Computed values

r2SCAN gives P4Rh4Zr3 (space group Immm, #71) a main component V_zz of the EFG tensor at Rh of 3.07 ×10²¹ V/m² and an EFG asymmetry parameter η at the Rh site of 0.13.
r²SCAN + spin-orbit coupling predicts that Rb2Ga2As2O7 (space group P-3m1) has a valence-band spin splitting of 0.00 meV, a k-linear spin-splitting coefficient of the valence band of 0.00 eV Å, a spin-orbit-induced spin splitting in the conduction band of 0.00 meV and a CB spin-splitting coefficient α of 0.00 eV Å.
HSE06 predicts that Ag3F7Te (space group Cmc2_1, #36) has a theoretical minimum vertical gap between the valence and conduction bands of 3.99 eV, a theoretical fundamental gap including spin–orbit effects of 3.82 eV and a theoretical minimum direct band gap with spin-orbit coupling of 3.86 eV.
r²SCAN + spin-orbit coupling predicts that InAlSe2 (space group P-1) has a valence-band spin splitting of 0.00 meV, a k-linear spin-splitting coefficient of the valence band of 0.00 eV Å, a spin-orbit-induced spin splitting in the conduction band of 0.00 meV and a CB spin-splitting coefficient α of 0.00 eV Å.
r2SCAN gives LaZn6 (space group Pnma, #62) a Zn–Zn nearest-neighbor distance of 2.45 Å and a d_NN(La–Zn) of 3.02 Å.
r2SCAN predicts that YCu6Au6 (space group Immm) has a real permittivity ε′ at 633 nm of -10 and an imaginary part of the dielectric function at 633 nm of 11.
r²SCAN+rVV10 gives Sr2CuO2IBr (space group I4mm) a density-of-states mass of conduction electrons of 2.2 mₑ, a conduction band effective density of states N_c at 300 K of 8.3e+19 cm⁻³, a separation between the lowest conduction band and the next one of the same spin of 3.70 eV, a hole effective mass m_p* of 0.62 mₑ, a m*_DOS,h of 2.3 mₑ and a VB effective density of states at 300 K of 8.5e+19 cm⁻³.
HSE06 predicts that CNiO4 (space group P2_1, #4) has a theoretical minimum vertical gap between the valence and conduction bands of 3.52 eV.